Calculations on the reactant complex of the gas-phase abstraction Ir(EtCp)(chd) + H → Ir(cyclo[C(CH2CH2)CHCHCHCH])(chd) + H2 (doublet; chd: 1,3-cyclohexadiene) with ωB97X-D3(BJ) yield a r(C–H) of the scissile bond of 1.10 Å, a C-H Mayer bond order (bond broken by the reaction) of 0.97, an internuclear distance R(H–H) of the bond created by the reaction of 6.64 Å and a MBO(H–H) for the bond made in the reaction of 0.00.
Calculations on an H that isn't a hydroxyl's at an O vacancy holding one H (charge 0; with one electron trapped on metals) in amorphous In-Ga-Zn oxide (In:Ga:Zn = 1:3:6) with HSE06 on r2SCAN geometries (remark: not checked against measurements; a learned potential made the glass; such forms are almost never the stable ones; some sites may ionize in a larger cell) yield an isotropic ¹H hyperfine coupling (mean over the 3 sites where it's bonded to 1 In and 1 Zn) of 79 MHz.
With DFT (r2SCAN), we obtain for the W_In defect in InGaZnO4 (IGZO) in No. 10 (with its cations ordered, in its lowest form at each charge) (remark: not checked against measurements) a relaxation volume in charge state +2 with the Fermi level at the valence band maximum of 2.9 Å^3 and a relaxation volume (charge state +2, electron reservoir at the CBM) of 9.2 Å^3.
With r2SCAN+rVV10, we obtain for wurtzite AlN alloyed with Zn and Zr at 16.7% and 16.7% of the cation sites, respectively ((0001) film at 0% biaxial strain, one quasi-random Al32Zn8Zr8N48 cell) an effective coordination number of N of 3.8 and a mean bond length at N sites of 1.938 Å.
Calculations on BaSb3 in No. 12 (r2SCAN structure, axes c < b < a) with r2SCAN + spin-orbit coupling + Boltzmann transport with a constant mean free path (remark: not checked against measurements; without dispersion, so weakly bound layers or chains may lie too far apart) yield a transverse Lorentz-force magnetoresistance Δρ/ρ (mean over three axes, B × MFP = 100 T nm) of 2.5 %, a transverse Lorentz-force magnetoresistance Δρ/ρ (mean over three axes, B × MFP = 1000 T nm) of 100 %, a longitudinal orbital magnetoresistance Δρ/ρ at Bℓ = 100 T nm, averaged over three axes of 0.77 % and a longitudinal orbital magnetoresistance Δρ/ρ at Bℓ = 1000 T nm, averaged over three axes of 12 %.
With hybrid DFT (HSE06), we obtain for an O vacancy near the interface of amorphous HfO2 on amorphous In3GaZn2O8 (5.1 Å into the amorphous HfO2 from interface 1) (remark: one site in one model; shallow levels aren't counted; the defect moves or rebonds away from this site; a lower structure may be missing) a lowest-formation-energy charge state across the whole amorphous In3GaZn2O8 band gap of 2 e.
With DFT (r2SCAN), we obtain for V_O-Nb_Hf in monoclinic hafnium oxide (on the O site with 4 Hf neighbours at a mean 2.20 Å, net spin 1 μB at charge 0 and 2 μB at charge -1) (remark: the host also self-traps holes; such values missed their lab check) an emission linewidth at 0 K for hole capture by the -1 charge state of 0.49 eV.
With r2SCAN+rVV10 with HSE06 band edges + a hydrogenic model with r2SCAN's band mass, we obtain for interstitial Mg in 1T-HfS2 in P-3m1 (in the growth that favours it most, with chemical potentials relative to the elements of -1.55 eV for Mg) (remark: a lower state may be missing; not checked against measurements) a formation energy in the +1 charge state with the Fermi level at the valence band maximum of -1.28 eV and a formation energy in the 0 charge state with the Fermi level at the valence band maximum of 0.55 eV.
Calculations on the reaction O-H* + Ru(tmm)(CO)3 → O-Ru(CO)3(tmm·H)* (Ru(tmm)(CO)3 = tricarbonyl(trimethylenemethane)ruthenium) at a full inhibitor layer of acetylacetone (enol) (bound by Hacac + OH* → C5H7O2* + H2O; 3.0 per nm²), less one molecule per cell, on hydroxylated m-ZrO2(-111) with 4.5 bridging OH/nm² (1.33 nm² cell, gas at 10 Pa) with transition-state theory on ωB97M-V//r2SCAN+rVV10 (remark: not checked against measurements; the reference layer relaxed to a lower form; with estimated vibrations) yield an Arrhenius activation energy referenced to the adsorbed state at 250 °C of 1.71 eV, a log k (base 10, k in s⁻¹) for the surface reaction from the adsorbed state at 250 °C of -3.2, a log10(k_rev/s⁻¹) at 250 °C of 3.5 and a base-10 logarithm of the per-site forward rate in s⁻¹ at 250 °C, assuming no reverse reaction of -11.2.
Calculations on an O atom (neighbours Ga at 1.82 Å (which has 4 O), Zn at 2.03 Å (4 O), In at 2.13 Å (5 O), Zn at 2.37 Å (5 O)) in In-Ga-Zn oxide (amorphous, 1:3:2 metal atomic ratio) (defect-free, quenched sample 4, rearranged to a lower form, 1 eV broadening, energy scale calibrated to ZnO's measured peak) with LAK with a full core hole on r2SCAN geometries (remark: not checked against measurements; a learned potential made the glass) yield a cross section at the 1st of 3 maxima in the O K-edge NEXAFS spectrum of 1.12 Mb, an O K-edge XANES peak height (absolute cross section, 2nd of 3 peaks) of 0.89 Mb and an O K-edge XAS peak height (absolute cross section, 3rd of 3 peaks) of 0.65 Mb.
With CCSD(T)//ωB97X-D3(BJ), we obtain for the gas-phase dissociative electron attachment e⁻ + AlMeBr2 → AlBr2⁻ + CH3 (remark: not checked against measurements) a 0 K thermochemical limit for the reaction of 1.01 eV.
Calculations on dissociation of adsorbed SiHCl3 into SiHCl2* and Cl* on Si-terminated NbSi2(10-12) with harmonic transition-state theory on r2SCAN+rVV10//rev-vdW-DF2 (remark: the same calculation in rev-vdW-DF2 missed its lab check on barriers; the path may rise further; only an estimate, as no saddle converged) yield a 200 °C forward rate constant, log10(k/s⁻¹) of 11.8, a 300 °C forward rate constant, log10(k/s⁻¹) of 11.9, a 400 °C forward rate constant, log10(k/s⁻¹) of 11.9, a log10 k_b (s⁻¹ per site, unit coverages) at 300 °C of 2.2 and a log10 of the reactive uptake coefficient per gas-surface collision at T = 300 °C of -1.0.
With DD-r2SCAN, we obtain for the Pt_Si defect in 4H-silicon carbide in No. 186 (on the hexagonal site of Si, net spin 2 μB at charge 0 and 3 μB at charge -1) (remark: the spin is unsure; such barriers missed their lab check, and real ones can be far lower) a height of the crossing point above the initial-state minimum in the configuration coordinate diagram, electron capture at q = 0 of 1.42 eV, a ΔE_b for e⁻ capture (Marcus), initial charge state 0 of 1.65 eV and an activation barrier for capture of a hole at charge -1, Marcus model of 1.93 eV.
Calculations on diffusion of the Ir vacancy in bulk CsCl-type IrAl with RPBE (remark: not checked against measurements) yield an E_mig of 4.24 eV.
Calculations on an ordered monolayer of the phosphonic acid C12H11O3P (R-PO(OH)2 → RPO3H* + ½ H2, R = biphenyl-4-yl) on (110) face of bare tungsten (3.54 molecules per nm², 1 per cell) with optB88-vdW on rev-vdW-DF2 geometries (remark: not checked against measurements; noisy by about 0.05 eV) yield a bare-surface work function Φ_0 of 5.06 eV.
Calculations on dissociation of adsorbed CH3CH(CH3)CH3 into CH3C(CH3)CH3* and H* on Al-terminated RuAl(100) with rev-vdW-DF2 (remark: this method missed its lab check) yield a transition-state energy relative to the adsorbed reactant of 1.56 eV and a transition-state level on the energy profile, with the gas-phase reactant as zero of 1.19 eV.
Calculations on a surface N atom (bonded to 3 Al, and to Al of the adsorbate; level with the adsorbate-free surface's top heavy atom) beside intact adsorbed AlMe3 on pristine AlN(10-10) (coverage 1.08 per nm²) with PBEsol ΔSCF on r2SCAN+rVV10 geometries (remark: its lab check passed, but had no case like this; at best metastable, as a reacted form is lower) yield a N 1s binding energy (referenced to the vacuum level of the adsorbate-free surface, calibrated to one measured line) of 401.21 eV and an E_B(N 1s) − E_B(substrate N 1s) of -0.14 eV.
Calculations on C_Al-C_Al in alpha-alumina (charge +2, Ci symmetry, local vibrational mode: the 4th highest of 6, shared by the defect's C and C) with DFT (r2SCAN) (remark: its lab check passed, but had no case like this) yield a ν_harm of 1327 cm⁻¹ and a wavenumber ν̃ in the harmonic approximation with both defect C atoms labelled with C-13 instead of C-12 of 1288 cm⁻¹.
Calculations on the CsCl-type RhAl(110) / about 10 Å of melt-quenched TiN / CsCl-type RhAl(110) junction (the lowest in energy of 3 small samples, listed from the bottom up, close-packed rows parallel) with LAK + Landauer transport (remark: the same calculation in r2SCAN missed its lab check on sharp joins of pure metals; a learned potential made the glass) yield a specific resistance (resistance × area) of 11.3 fΩ m², a mean electron reflection probability of 82.1 % and a Landauer conductance per unit area of 0.07265 ×10¹⁵ S/m².
Calculations on tBuOH adsorbed on bare Mo(110) (coverage 0.89 per nm², intact) with vdW-DF2 (remark: the same calculation in r2SCAN+rVV10 missed its lab check) yield an adsorption energy E_ads (negative = exothermic) of -0.72 eV.
Calculations on an O atom (bonded to 1 In and 2 Ga; 3.16 Å from the defect) at interstitial H (charge +1; as a hydroxyl; nearest metals Zn at 2.3 Å, Ga at 2.5 Å, In at 2.7 Å, Zn at 2.8 Å and Ga at 3.0 Å) in In-Ga-Zn oxide (amorphous, 1:2:1 metal atomic ratio) with HSE06 on r2SCAN geometries (remark: such values missed their lab check; a learned potential made the glass; includes a lasting rearrangement of the glass) yield a ¹⁷O quadrupole coupling C_Q (eQV_zz/h) of 6.32 MHz.
With ωB97M-V/SMD//B3LYP-D4, we obtain for the reaction in which solvent water hydrolyzes the Ge–N bond of a Ge(OH)3-NH2 cluster mimicking an oxidized germanium nitride surface (3 further explicit waters, in pure water, associative path) (remark: this method missed its lab check) an electronic energy of the pre-reaction complex with respect to the separated reactants of -45.7 kJ mol⁻¹, an E_el(TS1) − E_el(separated reactants) for Ge–O bond formation with 2 H transfers of -8.3 kJ mol⁻¹, an electronic energy of the adduct intermediate relative to the separated reactants of -80.7 kJ mol⁻¹, an electronic energy of TS2 (Ge-N bond cleavage) relative to the separated reactants of -45.9 kJ mol⁻¹ and an electronic energy of the post-reactive complex measured from the reactants at infinite separation of -61.6 kJ mol⁻¹.
Calculations on free-standing 2H-MoTe2 monolayer with Cu at the Mo site with r2SCAN+rVV10 (remark: such values missed their lab check) yield an acceptor ionization energy (0/-) of 0.76 eV, a (0/-) acceptor level below the conduction band of 0.41 eV, a (0/-1) charge transition level relative to the vacuum level of -4.31 eV, a (-/2-) double acceptor level above the valence band of 1.35 eV, a (-/2-) double acceptor level below the conduction band of -0.18 eV and a (-1/-2) charge transition level relative to the vacuum level of -3.72 eV.
With DFT (PBEsol), we obtain for an isolated Cu adatom on a monolayer of Zn grown pseudomorphically on Cu(100) (remark: the same calculation in r2SCAN+rVV10 missed its lab check on metal adatoms; the added element's arrangement is assumed) an adatom binding energy relative to the free atom (negative = bound) of -3.199 eV.
With ωB97M-V//ωB97X-D3(BJ), we obtain for the bimolecular oxidative-addition reaction between Rh(CH2CHCH2)(CO)2(g) and SiH2Cl2(g) producing RhH(CH2CHCH2)(SiHCl2)(CO)2(g) (remark: this method missed its lab check on transition metals' reaction enthalpies; a species has a lower, rearranged form) a Δ_rH(298 K) of -43.8 kJ mol⁻¹, a Δ_rG(100 °C, 1 bar) of 21.6 kJ mol⁻¹, a Δ_rG(200 °C, 1 bar) of 39.7 kJ mol⁻¹, a Δ_rG(300 °C, 1 bar) of 57.8 kJ mol⁻¹ and a Δ_rG(400 °C, 1 bar) of 75.7 kJ mol⁻¹.
Calculations on the reaction Ru(chd)(CO)3 → Ru(chd)(CO)2* + CO* (Ru(chd)(CO)3 = tricarbonyl(1,3-cyclohexadiene)ruthenium) on bare platinum(111) (1.07 nm² cell) with RPBE//r2SCAN+rVV10 (remark: r2SCAN+rVV10 missed its lab check on barriers; a lower path may exist; its electronic state is in doubt) yield a transition-state energy relative to the separated reactants of -0.34 eV.
Calculations on a Ge dangling bond backed by two Ge atoms and one Si atom near the interface of SiO2 on Si0.25Ge0.75(001) at its own lattice constant (0.5 Å into the Si0.25Ge0.75 from interface 2, total charge 0, reaction: Ge• + H2 → Ge-H + H) with LC-ωPBE (remark: one path at one site in one model; the released atom ends up bonded, not free; the reactants have a lower arrangement; the same calculation in HSE06 missed its lab check) yield a forward energy barrier of 0.63 eV and a reaction energy, ΔE of -0.90 eV.
Calculations on an N atom (bonded to 2 H and N; donating an H bond to F) of intact adsorbed N2H4 on Si(100)-(2×1) with two F atoms per dimer, one at each end (coverage 0.85 per nm²) with PBEsol ΔSCF on r2SCAN+rVV10 geometries (remark: not checked against measurements) yield a N 1s BE shift (reference: N attached to N and 2 H in N2H4 vapor) of 0.29 eV.
With harmonic transition-state theory on rev-vdW-DF2, we obtain for the reaction Al(CH3)2(Cp)* → Al(CH3)2* + (Cp)* on Al/Co-terminated CoAl(110) (remark: this method missed its lab check on barriers; a lower path, on which other bonds change too, may exist; further bonds break past the saddle) a 200 °C forward rate constant, log10(k/s⁻¹) of 11.0, a 300 °C forward rate constant, log10(k/s⁻¹) of 11.3, a 400 °C forward rate constant, log10(k/s⁻¹) of 11.5, a log10 k_b (s⁻¹ per site, unit coverages) at 300 °C of 4.3 and a log10 of the reactive uptake coefficient per gas-surface collision at T = 300 °C of 0.0.
With r2SCAN-D4//ωB97X-D3(BJ), we obtain for the gas-phase ligand exchange WOCl4 + Al(N(CH3)2)3 → WO(N(CH3)2)Cl3 + Al(N(CH3)2)2Cl (remark: not checked against measurements) a Δ_rH(298 K) of -104.7 kJ mol⁻¹.
Calculations on the Ag_Al defect in Al3Sc (scandium trialuminide) in No. 221 with DFT (r2SCAN) yield a Bader charge on Ag of -1.29 e, a local magnetic moment on Ag of 0.0 μ_B, an Ω_rel of 2.3 Å^3, a nearest Ag–Al separation of 2.86 Å and a nearest Ag–Sc separation of 2.95 Å.
With r2SCAN+rVV10//rev-vdW-DF2, we obtain for *SiCl3 → *SiCl2 + *Cl on the Co/Si-terminated CoSi2(110) facet (remark: not checked against measurements) a reaction energy at infinite separation of the adsorbed species of -0.10 eV.